| Formula | Space group | System | Method | Remark | Result |
|---|---|---|---|---|---|
| ordered AlSb<sub>0.125</sub>As<sub>0.875</sub> | F-43m | Mo in an interstitial position, chemically ordered alloy | HSE06 | a lower state may be missing; a further charge may be stable; a charge may not be stable; this method missed its lab check | highest thermodynamically stable charge state 2 e |
| *HCOOH → *CHOH + *O on N(CH<sub>3</sub>)<sub>2</sub>*-precovered Mo(321), 3.6 N(CH<sub>3</sub>)<sub>2</sub>* nm⁻² | - | A = 1.11 nm² | harmonic transition-state theory on r²SCAN+rVV10//rev-vdW-DF2 | the same calculation in rev-vdW-DF2 missed its lab check on clean surfaces' barriers | log10 of the forward rate constant in s⁻¹ at 200 °C 7.8; log10 of the forward rate constant in s⁻¹ at 300 °C 8.8; log10 of the forward rate constant in s⁻¹ at 400 °C 9.5 |
| amorphous In-Ga-O with In:Ga = 1:1 | - | In atom (bonded to 6 O; 3.61 Å from the defect) at interstitial H (charge -1; as H on metal; nearest metals Ga at 1.8 Å, In at 1.9 Å, In at 3.0 Å, In at 3.6 Å and In at 3.7 Å) | r²SCAN | not checked against measurements; a learned potential made the glass; usually not the lowest form at this charge; includes a lasting rearrangement of the glass; without the cell's charged background, about 0.2 eV higher per unit of positive charge; with the core hole its sign may differ | initial-state In 1s core-level shift (CLS) from the mean In binding energy in the defect-free film 0.07 eV; In 1s BE shift (initial state only, same atom, defective minus pristine) 0.02 eV |
| F_O defect in a-In-Zn-O (In/Zn = 1/2) | - | at an O site with original bond lengths of 1.92, 1.99 and 2.06 Å (Zn–O) and 2.28 Å (In–O) | DD-PBE0 | a learned potential made the glass; not checked against measurements; one site in one model; includes a lasting rearrangement of the glass | Fermi level, counted upwards from the conduction band minimum, at which the ion takes two electrons and parts into a neutral O vacancy and a distant ion (charge +1) 0.59 eV |